Computed values

Within r2SCAN meta-GGA, a Ga atom (bonded to 5 O; 3.49 Å from the defect) at interstitial H (charge -1; as H on metal; nearest metals Ga at 1.5 Å, Ga at 2.7 Å, Ga at 2.9 Å, Ga at 3.1 Å and Ga at 3.4 Å) in Ga2O3 in the amorphous state (remark: such values missed their lab check; a learned potential made the glass; usually not the lowest form at this charge) is found to have a quadrupole coupling C_Q of ⁷¹Ga of 14.9 MHz and a field-gradient asymmetry η of 0.26.
Within r2SCAN meta-GGA, an O atom (bonded to 1 In, 1 Ga and 2 Zn; 2.50 Å from the defect) at interstitial H (charge -1; as H on metal; nearest metals In at 1.8 Å, Zn at 2.1 Å, In at 2.8 Å, Ga at 3.1 Å and Zn at 3.3 Å) in a-InGaZnO4 obtained at a quenching rate of 270 K ps⁻¹ (remark: not checked against measurements; a learned potential made the glass; usually not the lowest form at this charge; includes a lasting rearrangement of the glass; without the cell's charged background, about 0.2 eV higher per unit of positive charge; with the core hole its sign may differ) is found to have an initial-state O 1s binding-energy shift (relative to its element's mean in the defect-free film) of 0.31 eV and an initial-state O 1s binding-energy shift (relative to the same atom without the defect) of -0.05 eV.
Within r2SCAN meta-GGA, an extra In atom in OSG (SiCOH) with a methyl group on every Si (q = +1, mean over supercells) (remark: the glass is a bond-switching model) is found to have a Bader charge of In (at the transition state of migration) of 0.88 e, a net spin moment (at the transition state of migration) of 0 μB, a distance from In to its nearest atom (at the transition state of migration) of 2.52 Å and a strain energy of the glass (at the transition state of migration) of 0.69 eV.
oxygen vacancy (V_O) close to the interface between amorphous HfO2 and amorphous In2O3 (2.4 Å into the amorphous In2O3 from interface 1, total charge +2, reaction: H in the O vacancy + H on a nearby anion → the vacancy + H2) was studied in r²SCAN + harmonic transition-state theory (remark: one path at one site in one model; may include a change elsewhere in the stack; only H's modes are counted, with one too many at the saddle; no tunnelling; not checked against measurements), where its kinetic isotope effect on the reverse rate, hydrogen over deuterium (at 125 °C) equals 1.0 and its kinetic isotope effect on the reverse rate, hydrogen over deuterium (at 400 °C) equals 1.0.
gaseous PHBr (name: bromohydridophosphorus) was studied in ωB97X-D3(BJ), where its zero-point energy equals 0.231 eV.
Within HSE06 hybrid DFT, substitutional La on the Zr site in the TiN(111)/orthorhombic Hf0.5Zr0.5O2/TiN(111) stack with 5.6 extra O atoms per nm² (distance 2.9 Å to the electrode's outermost atomic plane, interface 2, bonds to 6 O, 6.3×10¹³ cm⁻²) (remark: one site in one model; run without spin) is found to have a number of Bader electrons that the electrode gains from the defect of -0.41 and a Bader charge of the La atom of 2.17 e.
Within HSE06 on r²SCAN+rVV10 geometries, a free-standing Hf0.5Zr0.5O2 slab (parent phase: monoclinic P21/c, orientation: (001), cation layers: 6) (alternate-plane Hf/Zr ordering, ε_biaxial = +3%, bare surfaces) (remark: this method missed its lab check; the k-mesh can miss a band edge) is found to have an ionisation energy (from the bulk band edge, mean of both faces) of 8.17 eV.
a shorted capacitor of tetragonal (P4mm) KNbO3 (001) between Ag(001) electrodes (16 cation planes thick, ending in NbO2 below and KO above, fcc Ag strained to fit the film, abrupt single-domain model, polarized toward the top interface) was studied in r²SCAN+rVV10 (remark: not checked against measurements), where its out-of-plane strain in the film's middle (relative to the bulk at the same in-plane lattice) equals 1.0 % and its mean out-of-plane polar cation-anion offset in the bulk equals 0.14 Å.
A nearest-neighbor Ga_Si–Sb_Si pair in diamond cubic Si (charge 0, atom: Si with 3 Si at 2.34 to 2.35 Å and 1 Ga at 2.36 Å, 2.4 Å from the defect) was studied in r²SCAN ΔSCF (remark: such values missed their lab check; one k-point can split like atoms by about 0.3 eV; the frozen core may make Si's shifts 10 to 20% too large), where its core-level Si 2p binding-energy shift (relative to the perfect crystal) equals -0.39 eV, its initial-state part of the Si 2p shift (relative to the perfect crystal) equals -0.36 eV and its final-state (screening) part of the Si 2p shift (relative to the perfect crystal) equals -0.03 eV.
Within scalar-relativistic r²SCAN, the Al–Cd pair (neutral atoms, isolated) (lowest electronic state identified) is found to have a highest occupied orbital energy (0.5 Å apart) of -6.22 eV, a highest occupied orbital energy (0.6 Å apart) of -6.07 eV, a highest occupied orbital energy (0.7 Å apart) of -6.46 eV, a highest occupied orbital energy (0.8 Å apart) of -5.49 eV, a highest occupied orbital energy (0.9 Å apart) of -5.68 eV and a highest occupied orbital energy (1 Å apart) of -5.65 eV.
Within HSE06 ΔSCF on r²SCAN geometries, an O atom (neighbours Ga at 1.83 Å (which has 4 O), Ga at 1.84 Å (5 O), Zn at 1.98 Å (4 O); 3.17 Å from the defect) at an O vacancy holding one H (charge +1; as H on metal; the missing O was bonded to 1 In and 2 Ga; nearest metals Ga at 1.8 Å, In at 2.1 Å, Ga at 2.8 Å, Ga at 3.2 Å and Ga at 3.2 Å) in a-InGaZnO (In:Ga:Zn = 1:3:2) (remark: not checked against measurements; a learned potential made the glass; without the cell's charged background, about 0.2 eV higher per unit of positive charge) is found to have a core-level O 1s binding-energy shift (relative to its element's mean in the defect-free film) of 0.26 eV.
Within r2SCAN meta-GGA, Cu on Ti's site at the I2 stacking fault on (0001) in Ti in No. 194 (remark: not checked against measurements; this method probably overstates the magnetism) is found to have a segregation energy (on the site nearest the fault plane, negative if bound) of -0.147 eV and a segregation energy (on the lowest site near the fault, negative if bound) of -0.162 eV.
Within r²SCAN+rVV10 on rescaled rev-vdW-DF2 geometries, the CoSi(100) slab with one Sn atom substituted at the Co site 0.1 Å below its Co/Si-terminated surface (Sn moves off-site on relaxation) (remark: the same calculation in rev-vdW-DF2 missed its lab check on pure metals; the slab may have a lower magnetic state; metastable, as the impurity lies lower away from the site) is found to have a segregation energy (from the like site 4.3 Å deep, negative if this site is favored) of -4.77 eV.
Within RPBE//rev-vdW-DF2, the surface reaction cyclo[CCCCHCH]* → CCHCHCC* on a RuAl(100) surface terminated by Al (remark: not checked against measurements) is found to have a reaction energy (each species adsorbed separately) of 0.66 eV.
ZrO2, tetragonal, S.G. P42/nmc, cation sites 3.12% Ga and 3.12% Ta (no applied stress, one SQS realization with cell contents Zr30GaTaO64) was studied in DFT-LDA (remark: the same calculation in r2SCAN+rVV10 missed its lab check; linear only in small fields), where its mean static permittivity (at fixed strain) equals 45.6, its lowest principal static permittivity (at fixed strain) equals 20.9, its middle principal static permittivity (at fixed strain) equals 51.9 and its highest principal static permittivity (at fixed strain) equals 64.1.
Within r²SCAN-D4/SMD//B3LYP-D4 with no outer waters and a literature proton hydration energy, the proton-assisted ligand exchange of aqueous [TeCl2(OH)2(H2O)] with Cl⁻ ([TeCl2(OH)2(H2O)] + Cl⁻ + H⁺ ⇌ [TeCl3(OH)(H2O)] + H2O) (remark: not checked against measurements, and ωB97M-V/SMD's mean absolute error on binding constants is 8.1 log units) is found to have a log10 of the equilibrium constant at 25 °C of 4.4.
The reaction [C2H3O2]* + Hf(NMe2)4 → NMe2* + [C2H3O2]Hf(NMe2)3* (Hf(NMe2)4 = tetrakis(dimethylamido)hafnium) at a full inhibitor layer of acetic acid (bound by AcOH + OH* → C2H3O2* + H2O; 5.6 per nm²) on native copper oxide modeled as Cu2O(100) with 5.6 bridging OH nm⁻² (1.43 nm² surface unit cell) was studied in r²SCAN+rVV10 (remark: an unconfirmed saddle), where its reacting Hf-O distance at the transition state equals 3.15 Å, its reacting N-Cu distance at the transition state equals 2.51 Å, its reacting Hf-N distance at the transition state equals 2.20 Å and its reacting O-Cu distance at the transition state equals 1.98 Å.
The reaction O-H* + HfCp(OMe)3 → O-Hf(C5H5)(OMe)2* + MeOH (HfCp(OMe)3 = (cyclopentadienyl)trimethoxohafnium) on amorphous WO3 with 4.1 OH/nm² (model of the native oxide on W) (1.46 nm² slab cell, gas phase at 10 Pa) was studied in transition-state theory on rev-vdW-DF2//r²SCAN+rVV10 (remark: this method missed its lab check on sticking probabilities; a structure isn't fully relaxed; an upper limit; no saddle was found; one patch of a glass that a learned potential made; the adsorbed molecule has a nearly broken bond), where its log10 of the net rate per site in s⁻¹, ignoring competing reactions (150 °C) equals 4.1, its log10 of the net rate per site in s⁻¹, ignoring competing reactions (250 °C) equals 4.1, its log10 of the net rate per site in s⁻¹, ignoring competing reactions (350 °C) equals 4.1 and its log10 of the net rate per site in s⁻¹, ignoring competing reactions (450 °C) equals 4.0.
The reaction Ru(dmbd)(CO)3 → Ru(dmbd)(CO)2* + CO (neutral ligand's displacement; dmbd = 2,3-dimethylbutadiene) on beta-Si3N4 (0001) surface, 6.0 NH2/nm² + 6.0 NH/nm² (surface cell area 1.50 nm²) was studied in transition-state theory on r²SCAN+rVV10 (remark: not checked against measurements), where its log10 of the rate constant of crossing the barrier in s⁻¹ (from the adsorbed state, 100 °C) equals -8.7, its log10 of the rate constant of crossing the barrier in s⁻¹ (from the adsorbed state, 200 °C) equals -4.2, its log10 of the rate constant of crossing the barrier in s⁻¹ (from the adsorbed state, 300 °C) equals -1.2 and its log10 of the rate constant of crossing the barrier in s⁻¹ (from the adsorbed state, 400 °C) equals 0.9.
H⁻ formation from gas-phase LuH3⁻ by neutral loss of LuH2 was studied in ωB97M-V//ωB97X-D3(BJ) (remark: not checked against measurements), where its dissociation energy at 0 K equals 3.06 eV.
A Ga atom (bonded to 1 H at 1.54 Å and 3 N at 1.96 to 1.97 Å; 0.9 Å into the GaN from the interface at the Ga face (0001) of GaN) in a stack of Al2O3 on (0001) GaN was studied in HSE06 ΔSCF (remark: atoms' shifts narrowly missed their lab check; one small model of the interface; the glass has partly ordered), where its core-level Ga 2p binding-energy shift (relative to the mean line inside the GaN) equals -0.31 eV.
Within HSE06 hybrid DFT, a near-interface N dangling bond back-bonded to three Ga atoms in HfO2/GaN(0001) (1.3 Å deep in GaN, interface 2, N-face (000-1) GaN/HfO2) (remark: one site in one model) is found to have a net spin moment (charge state 0) of 1 μB, a length of the N atom's shortest bond, to Ga (charge state 0) of 1.906 Å, an intrinsic atomic orbital (IAO) charge of the N atom (charge state 0) of -0.58 e and a largest Hirshfeld spin of one atom, on N (charge state 0) of 0.74 μB.
monoclinic (P21/c) HfO2 with Ba on 3.12% of the cation sites and compensating vacancies on 1.56% of the O sites (clamped to the polar phase's (001) plane at -3% biaxial strain, in its own lowest orientation, one quasi-random Hf31BaO63 cell) was studied in r²SCAN+rVV10 (remark: not checked against measurements), where its shortest edge of the pseudocubic cell equals 4.869 Å, its middle edge of the pseudocubic cell equals 5.095 Å and its longest edge of the pseudocubic cell equals 5.382 Å.
Within HISS, near-interface V_O, a-Al2O3 on bixbyite In2O3(001) (2.5 Å into the bixbyite In2O3 from interface 2, total charge 0, reaction: the O vacancy + H2 → 2 H on its cations) (remark: one path at one site in one model; not checked against measurements) is found to have a forward barrier of 0.32 eV, a reverse barrier of 1.62 eV and a reaction energy (final less initial state) of -1.30 eV.